NiSi2 (Fm-3m), free-standing 1.24 nm thick (111) film, 12 atomic layers, both faces Si-terminated and cut 0.78 Å above the next Ni layer, with 8 F atoms/nm² adsorbed in an ordered layer on the top face, 300 K, current along [10-1] / r²SCAN (remark: not checked against measurements) / ballistic electrical conductance per unit width with a rigid -0.2 eV shift of the Fermi level: 7.62 G₀/nm / ballistic electrical conductance per unit width with a rigid -0.1 eV shift of the Fermi level: 7.32 G₀/nm / ballistic electrical conductance per unit width with a rigid +0.1 eV shift of the Fermi level: 7.04 G₀/nm / ballistic electrical conductance per unit width with a rigid +0.2 eV shift of the Fermi level: 8.28 G₀/nm
cubic AlNi (Pm3̄m, No. 221), unsupported 1.82-nm-thick nanosheet with (110) faces, made, 9 atomic layers, with 8.6 N atoms/nm² adsorbed in an ordered layer on the top face, 300 K, current along [1-10] / PBEsol on rescaled r2SCAN geometries (remark: not checked against measurements) / ballistic-limit G/W: 13.3 G₀/nm / G_ballistic/A: 0.565 ×10¹⁵ S/m² / ballistic G/A as a fraction of the bulk value: 0.548 / relative conductivity σ/σ_bulk (constant-τ approximation, same τ for both): 0.347 / ballistic conductance ratio G/G_clean (same crystallographic direction): 0.624
TiSi2 (Fddd), free-standing 0.62 nm thick (010) film, with a the shortest axis and c the longest, 9 atomic layers, both faces Si-terminated and cut 0.72 Å above the next Ti layer, with 4.9 Cl atoms/nm² adsorbed in an ordered layer on the top face, 300 K, current along [100] / r²SCAN (remark: not checked against measurements) / ballistic-limit G/W: 2.33 G₀/nm / G_ballistic/A: 0.292 ×10¹⁵ S/m² / ballistic G/A as a fraction of the bulk value: 0.436 / relative conductivity σ/σ_bulk (constant-τ approximation, same τ for both): 0.229 / ballistic conductance ratio G/G_clean (same crystallographic direction): 0.579
cubic AlRu (Pm3̄m, No. 221), unsupported 1.48-nm-thick nanosheet with (110) faces, made, 7 atomic layers, 300 K, current along [1-10] / RPBE on rescaled r2SCAN geometries (remark: not checked against measurements; functionals differ widely on its moments) / ballistic-limit G/W: 16.8 G₀/nm / G_ballistic/A: 0.869 ×10¹⁵ S/m² / ballistic G/A as a fraction of the bulk value: 0.655 / relative conductivity σ/σ_bulk (constant-τ approximation, same τ for both): 0.543
Ir (Fm-3m), free-standing 1.77 nm thick (110) film, 13 atomic layers, 300 K, current along [1-10] / PBEsol on rescaled r2SCAN geometries (remark: not checked against measurements) / ballistic-limit G/W: 34.0 G₀/nm / G_ballistic/A: 1.50 ×10¹⁵ S/m² / ballistic G/A as a fraction of the bulk value: 0.732 / relative conductivity σ/σ_bulk (constant-τ approximation, same τ for both): 0.556
tetragonal WSi₂ (I4/mmm, No. 139), unsupported 1.36-nm-thick nanosheet with (110) faces, made, 6 atomic layers, 300 K, current along [1-1-1] / RPBE on rescaled r2SCAN geometries (remark: not checked against measurements) / ballistic electrical conductance per unit width with a rigid -0.2 eV shift of the Fermi level: 8.60 G₀/nm / ballistic electrical conductance per unit width with a rigid -0.1 eV shift of the Fermi level: 8.33 G₀/nm / ballistic electrical conductance per unit width with a rigid +0.1 eV shift of the Fermi level: 6.41 G₀/nm / ballistic electrical conductance per unit width with a rigid +0.2 eV shift of the Fermi level: 6.67 G₀/nm
RhAl (Pm-3m), free-standing 0.63 nm thick (110) film, 3 atomic layers, with 8 F atoms/nm² adsorbed in an ordered layer on the top face, 300 K, current along [1-10] / r²SCAN (remark: not checked against measurements) / ballistic electrical conductance per unit width with a rigid -0.2 eV shift of the Fermi level: 3.31 G₀/nm / ballistic electrical conductance per unit width with a rigid -0.1 eV shift of the Fermi level: 3.00 G₀/nm / ballistic electrical conductance per unit width with a rigid +0.1 eV shift of the Fermi level: 3.08 G₀/nm / ballistic electrical conductance per unit width with a rigid +0.2 eV shift of the Fermi level: 2.89 G₀/nm
Cu (Fm-3m), free-standing 0.54 nm thick (100) film, 3 atomic layers, 300 K, current along [001] / r²SCAN (remark: not checked against measurements) / ballistic-limit G/W: 8.28 G₀/nm / G_ballistic/A: 1.20 ×10¹⁵ S/m² / ballistic G/A as a fraction of the bulk value: 1.08 / relative conductivity σ/σ_bulk (constant-τ approximation, same τ for both): 1.05
cubic CoSi₂ (Fm3̄m, No. 225), unsupported 1.13-nm-thick nanosheet with (110) faces, made, 6 atomic layers, with 5 F atoms/nm² adsorbed in an ordered layer on the top face, 300 K, current along [1-10] / r²SCAN (remark: not checked against measurements) / ballistic-limit G/W: 8.62 G₀/nm / G_ballistic/A: 0.592 ×10¹⁵ S/m² / ballistic G/A as a fraction of the bulk value: 0.741 / relative conductivity σ/σ_bulk (constant-τ approximation, same τ for both): 0.512 / ballistic conductance ratio G/G_clean (same crystallographic direction): 0.912
CuAl2 (I4/mcm), free-standing 1.84 nm thick (110) film, 17 atomic layers, both faces Al-terminated and cut 1.35 Å above the next Al layer, with 4.9 H atoms/nm² adsorbed in an ordered layer on the top face, 300 K, current along [1-1-1] / RPBE on rescaled r2SCAN geometries (remark: not checked against measurements) / ballistic electrical conductance per unit width with a rigid -0.2 eV shift of the Fermi level: 17.0 G₀/nm / ballistic electrical conductance per unit width with a rigid -0.1 eV shift of the Fermi level: 16.6 G₀/nm / ballistic electrical conductance per unit width with a rigid +0.1 eV shift of the Fermi level: 16.2 G₀/nm / ballistic electrical conductance per unit width with a rigid +0.2 eV shift of the Fermi level: 15.1 G₀/nm
hexagonal Ru (P6₃/mmc, No. 194), unsupported 1.88-nm-thick nanosheet with (101̄0) faces, made, 16 atomic layers, both faces Ru-terminated and cut 0.78 Å above the next layer, 300 K, current along [0001] / r²SCAN (remark: not checked against measurements; magnetic here, unlike the bulk, perhaps spuriously; functionals differ widely on its moments) / ballistic electrical conductance per unit width with a rigid -0.2 eV shift of the Fermi level: 29.8 G₀/nm / ballistic electrical conductance per unit width with a rigid -0.1 eV shift of the Fermi level: 28.1 G₀/nm / ballistic electrical conductance per unit width with a rigid +0.1 eV shift of the Fermi level: 26.0 G₀/nm / ballistic electrical conductance per unit width with a rigid +0.2 eV shift of the Fermi level: 26.9 G₀/nm
cubic Rh (Fm3̄m, No. 225), unsupported 0.76-nm-thick nanosheet with (100) faces, made, 4 atomic layers, 300 K, current along [001] / PBEsol + non-self-consistent spin-orbit coupling on rescaled r2SCAN geometries (remark: not checked against measurements; functionals differ widely on its moments) / ballistic-limit G/W: 22.6 G₀/nm / G_ballistic/A: 2.32 ×10¹⁵ S/m² / ballistic G/A as a fraction of the bulk value: 0.989 / relative conductivity σ/σ_bulk (constant-τ approximation, same τ for both): 0.611
Al (Fm-3m), free-standing 0.69 nm thick (111) film, 3 atomic layers, with 7.3 Cl atoms/nm² adsorbed in an ordered layer on the top face, 300 K, current along [10-1] / r²SCAN (remark: not checked against measurements; partly reconstructed from the ideal cut; the adsorbed atoms are so close that they probably repel and overlap) / ballistic-limit G/W: 13.3 G₀/nm / G_ballistic/A: 1.49 ×10¹⁵ S/m² / ballistic G/A as a fraction of the bulk value: 1.09 / relative conductivity σ/σ_bulk (constant-τ approximation, same τ for both): 0.941 / ballistic conductance ratio G/G_clean (same crystallographic direction): 1.25
IrAl (Pm-3m), free-standing 1.06 nm thick (110) film, 5 atomic layers, with 7.9 O atoms/nm² adsorbed in an ordered layer on the top face, 300 K, current along [1-10] / r²SCAN (remark: not checked against measurements) / ballistic electrical conductance per unit width with a rigid -0.2 eV shift of the Fermi level: 3.93 G₀/nm / ballistic electrical conductance per unit width with a rigid -0.1 eV shift of the Fermi level: 4.03 G₀/nm / ballistic electrical conductance per unit width with a rigid +0.1 eV shift of the Fermi level: 3.85 G₀/nm / ballistic electrical conductance per unit width with a rigid +0.2 eV shift of the Fermi level: 3.75 G₀/nm
orthorhombic NiSi (Pnma, No. 62), unsupported 0.77-nm-thick nanosheet with (100) faces, made, 12 atomic layers, both faces Si-terminated and cut 0.87 Å above the next Ni layer, with 5.4 Cl atoms/nm² adsorbed in an ordered layer on the top face, 300 K, current along [001] / RPBE on rescaled r2SCAN geometries (remark: not checked against measurements) / ballistic-limit G/W: 3.24 G₀/nm / G_ballistic/A: 0.322 ×10¹⁵ S/m² / ballistic G/A as a fraction of the bulk value: 0.657 / relative conductivity σ/σ_bulk (constant-τ approximation, same τ for both): 0.338 / ballistic conductance ratio G/G_clean (same crystallographic direction): 0.838
orthorhombic PtSi (Pnma, No. 62), unsupported 0.56-nm-thick nanosheet with (100) faces, made, 8 atomic layers, both faces Si-terminated and cut 0.96 Å above the next Pt layer, 300 K, current along [010] / PBEsol + non-self-consistent spin-orbit coupling on rescaled r2SCAN geometries (remark: not checked against measurements) / ballistic electrical conductance per unit width with a rigid -0.2 eV shift of the Fermi level: 4.58 G₀/nm / ballistic electrical conductance per unit width with a rigid -0.1 eV shift of the Fermi level: 4.57 G₀/nm / ballistic electrical conductance per unit width with a rigid +0.1 eV shift of the Fermi level: 4.76 G₀/nm / ballistic electrical conductance per unit width with a rigid +0.2 eV shift of the Fermi level: 4.19 G₀/nm
hexagonal MoP (P6̄m2, No. 187), unsupported 1.11-nm-thick nanosheet with (0001) faces, made, 7 atomic layers, both faces Mo-terminated, with 5.5 O atoms/nm² adsorbed in an ordered layer on the top face, 300 K, current along [1-100] / RPBE on rescaled r2SCAN geometries (remark: not checked against measurements) / ballistic electrical conductance per unit width with a rigid -0.2 eV shift of the Fermi level: 9.98 G₀/nm / ballistic electrical conductance per unit width with a rigid -0.1 eV shift of the Fermi level: 9.44 G₀/nm / ballistic electrical conductance per unit width with a rigid +0.1 eV shift of the Fermi level: 6.74 G₀/nm / ballistic electrical conductance per unit width with a rigid +0.2 eV shift of the Fermi level: 6.74 G₀/nm
CoSi (P213), free-standing 1.1 nm thick (100) film, 20 atomic layers, both faces Co/Si-terminated and cut 0.87 Å above the next Co/Si layer, with 5.2 O atoms/nm² adsorbed in an ordered layer on the top face, 300 K, current along the less conductive in-plane <100> axis / PBEsol on rescaled r2SCAN geometries (remark: not checked against measurements) / ballistic electrical conductance per unit width with a rigid -0.2 eV shift of the Fermi level: 3.66 G₀/nm / ballistic electrical conductance per unit width with a rigid -0.1 eV shift of the Fermi level: 2.48 G₀/nm / ballistic electrical conductance per unit width with a rigid +0.1 eV shift of the Fermi level: 3.76 G₀/nm / ballistic electrical conductance per unit width with a rigid +0.2 eV shift of the Fermi level: 2.79 G₀/nm
tetragonal NbAs (I4₁md, No. 109), unsupported 1.13-nm-thick nanosheet with (112) faces, made, 10 atomic layers, unlike faces with the top one Nb-terminated, 300 K, current along [1-10] / r²SCAN (remark: not checked against measurements; magnetic here, unlike the bulk, perhaps spuriously; functionals differ widely on its moments; very sensitive to the Fermi level) / ballistic electrical conductance per unit width with a rigid -0.2 eV shift of the Fermi level: 2.14 G₀/nm / ballistic electrical conductance per unit width with a rigid -0.1 eV shift of the Fermi level: 0.855 G₀/nm / ballistic electrical conductance per unit width with a rigid +0.1 eV shift of the Fermi level: 1.47 G₀/nm / ballistic electrical conductance per unit width with a rigid +0.2 eV shift of the Fermi level: 2.33 G₀/nm
cubic Mo (Im3̄m, No. 229), unsupported 1.12-nm-thick nanosheet with (110) faces, made, 5 atomic layers, 300 K, current along [1-1-1] / PBEsol + non-self-consistent spin-orbit coupling on rescaled r2SCAN geometries (remark: not checked against measurements) / ballistic-limit G/W: 20.0 G₀/nm / G_ballistic/A: 1.40 ×10¹⁵ S/m² / ballistic G/A as a fraction of the bulk value: 1.10 / relative conductivity σ/σ_bulk (constant-τ approximation, same τ for both): 0.906
Au (Fm-3m), free-standing 1.19 nm thick (111) film, 5 atomic layers, 300 K, current along [1-21] / PBEsol + non-self-consistent spin-orbit coupling on rescaled r2SCAN geometries (remark: not checked against measurements) / ballistic-limit G/W: 13.3 G₀/nm / G_ballistic/A: 0.873 ×10¹⁵ S/m² / ballistic G/A as a fraction of the bulk value: 0.989 / relative conductivity σ/σ_bulk (constant-τ approximation, same τ for both): 0.968
cubic TiN (Fm3̄m, No. 225), unsupported 0.61-nm-thick nanosheet with (111) faces, made, 5 atomic layers, both faces Ti-terminated, 300 K, current along [10-1] / RPBE on rescaled r2SCAN geometries (remark: not checked against measurements) / ballistic-limit G/W: 5.34 G₀/nm / G_ballistic/A: 0.670 ×10¹⁵ S/m² / ballistic G/A as a fraction of the bulk value: 0.545 / relative conductivity σ/σ_bulk (constant-τ approximation, same τ for both): 0.222 / G↑/(G↑ + G↓) in the ballistic limit (↑ = majority spin): 25 %
hexagonal Co (P6₃/mmc, No. 194), unsupported 1.19-nm-thick nanosheet with (0001) faces, made, 6 atomic layers, 300 K, current along [11-20] / RPBE on rescaled PBEsol geometries (remark: not checked against measurements; a lower magnetic state may have been missed) / ballistic electrical conductance per unit width with a rigid -0.2 eV shift of the Fermi level: 16.5 G₀/nm / ballistic electrical conductance per unit width with a rigid -0.1 eV shift of the Fermi level: 16.0 G₀/nm / ballistic electrical conductance per unit width with a rigid +0.1 eV shift of the Fermi level: 19.1 G₀/nm / ballistic electrical conductance per unit width with a rigid +0.2 eV shift of the Fermi level: 19.7 G₀/nm
cubic Ta (Im3̄m, No. 229), unsupported 3.04-nm-thick nanosheet with (110) faces, made, 13 atomic layers, 300 K, current along [001] / PBEsol on rescaled r2SCAN geometries (remark: not checked against measurements; a lower magnetic state may have been missed) / ballistic-limit G/W: 66.2 G₀/nm / G_ballistic/A: 1.70 ×10¹⁵ S/m² / ballistic G/A as a fraction of the bulk value: 0.919 / relative conductivity σ/σ_bulk (constant-τ approximation, same τ for both): 0.849
tetragonal MoSi₂ (I4/mmm, No. 139), unsupported 1.17-nm-thick nanosheet with (001) faces, made, 9 atomic layers, both faces Si-terminated and cut 1.29 Å above the next Mo layer, 300 K, current along [110] / PBEsol + non-self-consistent spin-orbit coupling on rescaled r2SCAN geometries (remark: not checked against measurements) / ballistic electrical conductance per unit width with a rigid -0.2 eV shift of the Fermi level: 6.65 G₀/nm / ballistic electrical conductance per unit width with a rigid -0.1 eV shift of the Fermi level: 3.48 G₀/nm / ballistic electrical conductance per unit width with a rigid +0.1 eV shift of the Fermi level: 5.50 G₀/nm / ballistic electrical conductance per unit width with a rigid +0.2 eV shift of the Fermi level: 7.06 G₀/nm
tetragonal AlTi (P4/mmm, No. 123), unsupported 0.92-nm-thick nanosheet with (111) faces, made, indices of the four-atom cell, 4 atomic layers, 300 K, current along [11-2] / RPBE on rescaled r2SCAN geometries (remark: not checked against measurements; functionals differ widely on its moments) / ballistic electrical conductance per unit width with a rigid -0.2 eV shift of the Fermi level: 6.06 G₀/nm / ballistic electrical conductance per unit width with a rigid -0.1 eV shift of the Fermi level: 5.88 G₀/nm / ballistic electrical conductance per unit width with a rigid +0.1 eV shift of the Fermi level: 6.26 G₀/nm / ballistic electrical conductance per unit width with a rigid +0.2 eV shift of the Fermi level: 6.48 G₀/nm
TaN (P-6m2), free-standing 0.43 nm thick (0001) film, 3 atomic layers, both faces Ta-terminated, 300 K, current along [1-100] / PBEsol on rescaled r2SCAN geometries (remark: not checked against measurements; functionals differ widely on its moments) / ballistic electrical conductance per unit width with a rigid -0.2 eV shift of the Fermi level: 10.3 G₀/nm / ballistic electrical conductance per unit width with a rigid -0.1 eV shift of the Fermi level: 9.70 G₀/nm / ballistic electrical conductance per unit width with a rigid +0.1 eV shift of the Fermi level: 6.64 G₀/nm / ballistic electrical conductance per unit width with a rigid +0.2 eV shift of the Fermi level: 3.92 G₀/nm
cubic Nb (Im3̄m, No. 229), unsupported 0.7-nm-thick nanosheet with (110) faces, made, 3 atomic layers, 300 K, current along [1-1-1] / r²SCAN (remark: not checked against measurements) / ballistic electrical conductance per unit width with a rigid -0.2 eV shift of the Fermi level: 13.6 G₀/nm / ballistic electrical conductance per unit width with a rigid -0.1 eV shift of the Fermi level: 12.7 G₀/nm / ballistic electrical conductance per unit width with a rigid +0.1 eV shift of the Fermi level: 13.2 G₀/nm / ballistic electrical conductance per unit width with a rigid +0.2 eV shift of the Fermi level: 13.5 G₀/nm
cubic ScAl₃ (Pm3̄m, No. 221), unsupported 0.71-nm-thick nanosheet with (111) faces, made, 3 atomic layers, with 3.5 N atoms/nm² adsorbed in an ordered layer on the top face, 300 K, current along [10-1] / PBEsol on rescaled r2SCAN geometries (remark: not checked against measurements) / ballistic-limit G/W: 3.78 G₀/nm / G_ballistic/A: 0.415 ×10¹⁵ S/m² / ballistic G/A as a fraction of the bulk value: 0.720 / relative conductivity σ/σ_bulk (constant-τ approximation, same τ for both): 0.314 / ballistic conductance ratio G/G_clean (same crystallographic direction): 1.25
cubic AlPt (P2₁3, No. 198), unsupported 0.34-nm-thick nanosheet with (110) faces, made, 6 atomic layers, both faces Al-terminated and cut 0.65 Å above the next Al/Pt layer, 300 K, current along [1-10] / r²SCAN (remark: not checked against measurements) / ballistic-limit G/W: 2.37 G₀/nm / G_ballistic/A: 0.532 ×10¹⁵ S/m² / ballistic G/A as a fraction of the bulk value: 2.71 / relative conductivity σ/σ_bulk (constant-τ approximation, same τ for both): 2.09
cubic AlMo₃ (Pm3̄n, No. 223), unsupported 0.75-nm-thick nanosheet with (111) faces, made, 11 atomic layers, both faces Al-terminated, 300 K, current along [10-1] / PBEsol + non-self-consistent spin-orbit coupling on rescaled r2SCAN geometries (remark: not checked against measurements) / ballistic electrical conductance per unit width with a rigid -0.2 eV shift of the Fermi level: 2.38 G₀/nm / ballistic electrical conductance per unit width with a rigid -0.1 eV shift of the Fermi level: 2.04 G₀/nm / ballistic electrical conductance per unit width with a rigid +0.1 eV shift of the Fermi level: 3.16 G₀/nm / ballistic electrical conductance per unit width with a rigid +0.2 eV shift of the Fermi level: 2.43 G₀/nm